Computed values

otherwise hydrogen-terminated Si(110) surface, loss peak (mostly the Si-H stretch of SiH bonded to three Si) in the infrared difference spectrum (after less before, reacting groups only, field normal to the surface, 20 cm-1 line width) of the step SiH2Cl2(g) → SiHCl2* + H* (at two bonded surface atoms (bare Si and bare Si)), cell area 1.3 nm² / r2SCAN+rVV10 (remark: the product may have lower forms) / ω$_{harm}$: 2141 cm^-1
α-cristobalite SiO2(101) with 4.9 single silanols per nm², band of the bend of OH bonded to Si (mixed with the Si-O stretch of OH bonded to Si; one mode per cell) at the reacting site before the step O-SiH3* + H2O → O-SiH2(OH)* + H2 (earlier: SiH3(NiPr2) binds at O-H and loses NiPr2 as HNiPr2), 1.6 nm² cell / rev-vdW-DF2 (remark: such values missed their lab check in r2SCAN+rVV10) / ω$_{harm}$: 861 cm^-1